DFT results

Calculations on BaCO3 (R3m) (+1.5% uniaxial strain along [0001]) with GGA-PBEsol yield an elastic stiffness constant C33 of 40.33 GPa, an elastic stiffness constant C44 of 19.77 GPa, an energy relative to the unstrained structure of 0.147 meV per atom, an axial stress under uniaxial loading (tensile positive) of 0.364 GPa, a ν_VRH of 0.287 and a speed of sound (longitudinal, polycrystalline) of 4.268 km/s.